Computed values

We ran r2SCAN on BaO$_6$Te$_2$ (space group Cmcm) and found that its self-trapped electron level depth is 1.75 eV, its self-trapping energy E$_{ST}$ for electrons is 0.53 eV and its self-trapping energy of a metal- or metalloid-centered electron polaron is 0.53 eV.
When NaO$_3$RbTi (space group C2/c) is calculated with r2SCAN, the self-trapped electron level depth is 1.63 eV, the self-trapping energy E$_{ST}$ for electrons is 0.62 eV and the depth of the small electron polaron state localised on titanium is 1.63 eV.
We ran r2SCAN on K$_4$O$_7$V$_2$ (space group C2/m) and found that its self-trapped electron level depth is 2.03 eV and its self-trapping energy E$_{ST}$ for electrons is 0.81 eV.
We ran r2SCAN on wolframite-type ScTaO4 (space group P2/c) and found that its self-trapped electron level depth is 1.19 eV, its self-trapping energy E$_{ST}$ for electrons is 0.41 eV and its depth of the small electron polaron state localised on tantalum is 1.19 eV.
When corundum-type Mg$_4$Nb$_2$O$_9$ is calculated with r2SCAN, the self-trapped electron level depth is 1.69 eV, the self-trapping energy E$_{ST}$ for electrons is 0.58 eV and the depth of the small electron polaron state localised on niobium is 1.69 eV.
When Ca$_3$O$_6$Te (space group P2$_1$/c) is calculated with r2SCAN+rVV10, the self-trapped electron level depth is 2.52 eV, the self-trapping energy E$_{ST}$ for electrons is 0.98 eV and the self-trapping energy of a metal- or metalloid-centered electron polaron is 0.98 eV.
We ran r2SCAN on O$_3$Rb$_2$Te (space group C2/m) and found that its self-trapped electron level depth is 1.71 eV, its self-trapping energy E$_{ST}$ for electrons is 0.62 eV and its depth of the small electron polaron state localised on tellurium is 1.71 eV.
We ran r2SCAN+rVV10 on Bi2O2(SO3) (space group Pc) and found that its self-trapped electron level depth is 2.59 eV, its self-trapping energy E$_{ST}$ for electrons is 0.79 eV and its self-trapping energy of a metal- or metalloid-centered electron polaron is 0.79 eV.